Task: estimate the r2SCAN+rVV10 result for I41md TaAs(101) on P-1 Fe3Al2Si3(001).
Answer: shortest distance across the interface 2.24 Å and dipole-induced potential shift at the interface 0.13 eV

Q: What does r2SCAN give for CuZn on BAs(001)?
A: The γ_int is 0.97 J/m2.

Q: What does r2SCAN with hybrid band edges give for the interface between amorphous Sn0.8La0.2O1.9 and 4H-SiC (remark: a learned potential made the glass; this method failed a lab check: barrier for electrons)?
A: The CBO (barrier for electrons) is -1.495 eV.

Task: estimate the r2SCAN result for Ca3Ti on amorphous Al2O3 (remark: a learned potential made the glass; this method failed a lab check: effective work function on HfO₂).
Answer: effective work function (EWF) 3.188 eV